Computed values

At the DD-PBE0 on HSE06 geometries level, a pair made of antisite Si on the C sublattice and antisite Si on the C sublattice (Si_C–Si_C) in 4H-silicon carbide (4H polytype, charge +1, spin 1/2, on the hexagonal site of C and the hexagonal site of C, about Cs symmetry, nucleus: C with 4 Si at 1.81 to 1.92 Å, 3.21 Å from the atom with the most spin) shows an isotropic ¹³C hyperfine coupling a of 0.73 MHz, an axial ¹³C hyperfine coupling b (A∥ = a + 2b) of 2.70 MHz and a net spin on the atom (in its Voronoi cell) of 0.022 electrons.
At the DD-PBE0 on HSE06 geometries level, Ag on C's site in C (space group Fd-3m) (charge 0, spin 3/2, about Td symmetry, nucleus: C with 3 C at 1.49 Å and 1 Ag at 1.90 Å, 1.9 Å from the atom with the most spin, mean of 4 alike) shows an isotropic ¹³C hyperfine coupling a of 16.9 MHz, an axial ¹³C hyperfine coupling b (A∥ = a + 2b) of 16.6 MHz and a net spin on the atom (in its Voronoi cell) of 0.406 electrons.